rev-vdW-DF2//r2SCAN+rVV10 gives the reaction Si-O-H* + AlMe3 → Si-O-AlMe2* + CH4 (next cycle's ligand exchange; following O-H* + SiCl4 → O-SiCl3* + HCl and then O-SiCl3* + H2O → O-SiCl2(OH)* + HCl and then O-SiCl2(OH)* + H2O → O-SiCl(OH)2* + HCl and then O-SiCl(OH)2* + H2O → O-Si(OH)3* + HCl; the grafted Si is bonded to one O of the surface) on α-cristobalite SiO2(101) with 4.9 single silanols per nm² (1.63 nm² cell) (remark: r2SCAN+rVV10 missed its lab check on barriers) a barrier height ΔE‡ referenced to the adsorbed reactant state of 0.48 eV, a transition-state energy relative to the separated reactants of -0.58 eV and a reverse activation barrier Ea,r with respect to the adsorbed products of 1.55 eV.